Simulation summary

formula; symmetry; functional; m*_DOS (electrons) [m₀]; conduction band effective density of states Nc at room temperature [cm⁻³]; energy separation to the next conduction band [eV]; valence-band hole effective mass [m₀]; density of states effective mass of holes [m₀]; effective DOS Nv (T = 300 K) [cm⁻³]
Li4BeO3; No. 9; r²SCAN; 0.66; 1.3e+19; 0.90; 8.1; 17; 1.8e+21
Rb2HgPdBr6; No. 139; r2SCAN+rVV10; 1.5; 4.7e+19; 1.79; 0.49; 1.5; 4.7e+19
C14H18Cl2N2O2Pd; No. 14; r2SCAN+rVV10; 6.4; 4.1e+20; 0.00; 6.3; 6.8; 4.5e+20
NaMg4V3O12; No. 122; r²SCAN; 15; 1.5e+21; 0.00; 10; 12; 1.1e+21